Computed values

r²SCAN run on HfPt5Al in P4/mmm finished: heat of formation = -0.91 eV/atom
GGA-PBEsol run on Ba3Pd2 in P63/mmc finished: heat of formation = -0.42 eV/atom
r²SCAN+rVV10 run on HgAu7TcSb7F48 in P1 finished: heat of formation = -1.99 eV/atom
r²SCAN+rVV10 run on Cu2PtAl in I-4m2 finished: heat of formation = -0.50 eV/atom
r²SCANh run on ScRhTe in F-43m finished: heat of formation = -1.31 eV/atom
r²SCAN run on KCu14Ag3 in P-3m1 finished: heat of formation = 0.06 eV/atom
HSE run on actinium phosphide in P6_3/mmc finished: heat of formation = -1.66 eV/atom
r²SCAN run on ordered Ba1.5Sr0.5GaSbO6 in R3m finished: heat of formation = -2.40 eV/atom